Simulation summary

CuGeAsSe (R3m), neutral Cu-on-As antisite, 28-atom cell / r2SCAN / average outward relaxation of the first-neighbor shell around the defect: -0.027 Å / max. displacement of host atoms: 0.295 Å
LaRuRhAs2 (I-4m2), neutral Ru interstitial, 25-atom cell / r2SCAN / DOS near EF (about ±0.4 eV): 0.507 states/eV per atom
orthorhombic CoCu2Pt3 (Pmm2, #25) / PET-OMat-S (machine-learned potential) / formation enthalpy: -0.03 eV atom⁻¹
orthorhombic BaCu2EuGa4 (Amm2, #38) / PBEsol / energy of mixing ΔE_mix (reference states: BaCuGa2 and EuCuGa2, both in space group Cmcm): 33.23 meV per atom / Poisson's ratio from the Hill-averaged bulk and shear moduli: 0.300 / longitudinal sound speed in the polycrystalline material: 3.619 km/s / transverse sound velocity vt of the polycrystalline aggregate: 1.933 km/s / Debye temperature from elastic wave velocities: 234.5 K
orthorhombic Al3InN4 (Amm2, #38) / RS-DDH / computed widest DOS gap near the Fermi level EF: 3.537 eV / computed E_LUMO − E_HOMO: 3.537 eV
triclinic Cs3FrH4O4 (P1, #1) / PBEsol / formation enthalpy: -1.34 eV atom⁻¹
hexagonal Cu3Zr(10-10) (P63/mmc, #194), 9.7 Å film / r2SCAN / DOS near EF (about ±0.2 eV): 0.521 states/eV per atom
monoclinic Co3Ga2Ge2 (C2/m, #12) / HISS / computed E_gap: 0.00 eV
rhombohedral Al8Ni6Zn (R-3, #148), neutral O_i center, 60-atom cell / HISS (remark: doubtful) / DOS near EF (about ±0.4 eV): 0.242 states/eV per atom
Cl4KOOs, sheet / mBEEF / DOS near EF (about ±0.4 eV): 0.489 states/eV per atom / spin polarisation in the vicinity of the Fermi level: -38.01 % / maximum local spin moment: 0.437 μ_B
orthorhombic Co3Mg4RhSi2 (Amm2, #38) / LDA (remark: doubtful: it includes the strain energy of another functional's geometry) / formation enthalpy: -0.38 eV atom⁻¹
tetragonal AgS2Sb (P4mm, #99) / PBEsol / formation enthalpy: -0.17 eV atom⁻¹; vs experiment: AgS2Sb (phase not stated): formation enthalpy -103 kJ/mol (298 K, EMF)
MgNiSi (Pnma), (010) surface, 7.9 Å film / HSE06 (remark: doubtful: it includes the strain energy of another functional's geometry) / surface energy γ: 1.49 J/m^2
Mn2CoAl (F-43m), Pt substituting for Al, 1 in 8 / r2SCAN (remark: doubtful: the moment doesn't fit the electron count, so bands are partly filled on this k-mesh) / total spin moment per cell: 65.29 μ_B / maximum local spin moment: 3.652 μ_B
tetragonal Sc5Si3(101) (I4/mcm, #140), 9.5 Å film / r²SCAN+rVV10 / computed E_gap: 0.00 eV; vs experiment: bulk Sc5Si3 (P63/mcm): band gap 0 eV (metallic, no gap)
trigonal CrMo5N8W2 (P3m1, #156), C_N center (site 5 of 8), 12.5% C / r2SCAN / cell length a: 2.833 Å / cell parameter along the c axis: 22.62 Å / average distance from the dopant site to its 6 nearest neighbors: 2.156 Å / relative variation of the volume per atom: 0.457 %